First-principles data

cubic perovskite cesium manganese trifluoride by PBEsol → unit-cell parameter a 4.288 angstrom, calculated density 5.156 g/cm3, nearest-neighbor distance averaged over all atoms 2.322 angstrom; vs experiment: a = 4.328 Å (cubic perovskite (CsMnF3 II), high-pressure phase quenched to ambient conditions)